DFT results

Compound & Symmetry & Functional & E above hull [meV atom⁻¹] & Density [g cm⁻³] \\
\hline
BaCr(BO$_3$)$_2$ & P$\bar{1}$ & r2SCAN+U & 86 & 4.32 \\